## an O vacancy in amorphous In-Ga-Zn oxide (In:Ga:Zn = 2:1:1), 171-atom sample no. 4
HISS + transition-state theory with r2SCAN prefactors results
remark: a learned potential made the glass; not checked against measurements; corrected for the glass's own relaxation
log₁₀(D / cm² s⁻¹) in charge state +2 at 100 °C: -17.2
log₁₀(D / cm² s⁻¹) in charge state +2 at 200 °C: -13.9
log₁₀(D / cm² s⁻¹) in charge state +2 at 300 °C: -11.8
log₁₀(D / cm² s⁻¹) in charge state +2 at 400 °C: -10.4

## H at an interstitial site in amorphous In-Ga-Zn oxide (In:Ga:Zn = 1:4:1 at. ratio), structure 6, 174 atoms per cell
HSE06 (relaxed in HSE06) + transition-state theory with r2SCAN prefactors results
remark: a learned potential made the glass; the activation energy is too high, to judge by measurements
log10 D_eff [cm²/s] (T = 100 °C, EF = CBM, trapping at q = -1): -19.3
log10 D_eff [cm²/s] (T = 200 °C, EF = CBM, trapping at q = -1): -15.4
log10 D_eff [cm²/s] (T = 300 °C, EF = CBM, trapping at q = -1): -12.9
log10 D_eff [cm²/s] (T = 400 °C, EF = CBM, trapping at q = -1): -11.2

## interstitial H in amorphous In-Sn-Zn oxide (In:Sn:Zn = 1:1:1), mean over samples
DD-PBE0 + transition-state theory with r2SCAN prefactors results
remark: a learned potential made the glass; the activation energy is too high, to judge by measurements on In-Ga-Zn oxides
log10 D_eff [cm²/s] (T = 100 °C, EF = CBM, trapping at q = -1): -19.5
log10 D_eff [cm²/s] (T = 200 °C, EF = CBM, trapping at q = -1): -15.7
log10 D_eff [cm²/s] (T = 300 °C, EF = CBM, trapping at q = -1): -13.3
log10 D_eff [cm²/s] (T = 400 °C, EF = CBM, trapping at q = -1): -11.5

## H at an interstitial site in amorphous In-Ga-Zn oxide (In:Ga:Zn = 1:1:4 at. ratio), structure 4, 156 atoms per cell
HSE06 + transition-state theory with r2SCAN prefactors results
remark: a learned potential made the glass; the activation energy is too high, to judge by measurements
log10 D_eff [cm²/s] (T = 100 °C, EF = CBM, trapping at q = -1): -14.5
log10 D_eff [cm²/s] (T = 200 °C, EF = CBM, trapping at q = -1): -11.9
log10 D_eff [cm²/s] (T = 300 °C, EF = CBM, trapping at q = -1): -10.2

## H at an interstitial site in amorphous In-Ga-Sn oxide (In:Ga:Sn = 4:1:1 at. ratio), structure 4, 155 atoms per cell
HSE06 (relaxed in HSE06) + transition-state theory with r2SCAN prefactors results
remark: a learned potential made the glass; the activation energy is too high, to judge by measurements on In-Ga-Zn oxides
log₁₀(D / cm² s⁻¹) in charge state +1 at 100 °C: -20.8
log₁₀(D / cm² s⁻¹) in charge state +1 at 200 °C: -16.5
log₁₀(D / cm² s⁻¹) in charge state +1 at 300 °C: -13.7
log₁₀(D / cm² s⁻¹) in charge state +1 at 400 °C: -11.8

## interstitial H in amorphous In-Ge oxide (In:Ge = 5:1), 155-atom sample no. 1
HSE06 (relaxed in HSE06) + transition-state theory with r2SCAN prefactors results
remark: a learned potential made the glass; the activation energy is too high, to judge by measurements on In-Ga-Zn oxides
log₁₀(D / cm² s⁻¹) in charge state +1 at 100 °C: -12.5
log₁₀(D / cm² s⁻¹) in charge state +1 at 200 °C: -10.4
log₁₀(D / cm² s⁻¹) in charge state +1 at 300 °C: -9.0
log₁₀(D / cm² s⁻¹) in charge state +1 at 400 °C: -8.0

## interstitial hydrogen in amorphous gallium zinc oxide (Ga:Zn = 1:5), averaged over samples
HSE06 + transition-state theory with r2SCAN prefactors results
remark: a learned potential made the glass; the activation energy is too high, to judge by measurements
log₁₀(D / cm² s⁻¹) in charge state +1 at 100 °C: -18.4

## H at an interstitial site in amorphous In-Ga-Zn oxide (In:Ga:Zn = 3:1:1 at. ratio), structure 8, 168 atoms per cell
r2SCAN + transition-state theory results
remark: a learned potential made the glass; the activation energy is too high, to judge by measurements
log₁₀(D / cm² s⁻¹) in charge state +1 at 100 °C: -19.7
log₁₀(D / cm² s⁻¹) in charge state +1 at 200 °C: -15.6
log₁₀(D / cm² s⁻¹) in charge state +1 at 300 °C: -12.9

## H at an interstitial site in amorphous In-Ga-Zn oxide (In:Ga:Zn = 1:2:1 at. ratio), averaged over samples
HSE06 + transition-state theory with r2SCAN prefactors results
remark: a learned potential made the glass; the activation energy is too high, to judge by measurements
log10 D_eff [cm²/s] (T = 100 °C, EF = CBM, trapping at q = -1): -17.9
log10 D_eff [cm²/s] (T = 200 °C, EF = CBM, trapping at q = -1): -14.4
log10 D_eff [cm²/s] (T = 300 °C, EF = CBM, trapping at q = -1): -12.2
log10 D_eff [cm²/s] (T = 400 °C, EF = CBM, trapping at q = -1): -10.6

## interstitial hydrogen in amorphous indium silicon oxide (In:Si = 14:1), structure 4, 152 atoms per cell
HISS + transition-state theory with r2SCAN prefactors results
remark: a learned potential made the glass; the activation energy is too high, to judge by measurements on In-Ga-Zn oxides
log₁₀(D / cm² s⁻¹) in charge state +1 at 100 °C: -16.2
log₁₀(D / cm² s⁻¹) in charge state +1 at 200 °C: -13.1
log₁₀(D / cm² s⁻¹) in charge state +1 at 300 °C: -11.0
log₁₀(D / cm² s⁻¹) in charge state +1 at 400 °C: -9.5

## interstitial H in amorphous InGaZnO4 of low density (5.53 g/cm³), 168-atom sample no. 8
DD-PBE0 + transition-state theory with r2SCAN prefactors results
remark: a learned potential made the glass; the activation energy is too high, to judge by measurements
log10 D_eff [cm²/s] (T = 100 °C, EF = CBM, trapping at q = -1): -22.3
log10 D_eff [cm²/s] (T = 200 °C, EF = CBM, trapping at q = -1): -17.8
log10 D_eff [cm²/s] (T = 300 °C, EF = CBM, trapping at q = -1): -14.8
log10 D_eff [cm²/s] (T = 400 °C, EF = CBM, trapping at q = -1): -12.7

## interstitial hydrogen in amorphous indium gallium oxide (In:Ga = 1:1), structure 4, 180 atoms per cell
DD-PBE0 + transition-state theory with r2SCAN prefactors results
remark: a learned potential made the glass; the activation energy is too high, to judge by measurements
log10 D_eff [cm²/s] (T = 100 °C, EF = CBM, trapping at q = -1): -21.1
log10 D_eff [cm²/s] (T = 200 °C, EF = CBM, trapping at q = -1): -16.9
log10 D_eff [cm²/s] (T = 300 °C, EF = CBM, trapping at q = -1): -14.1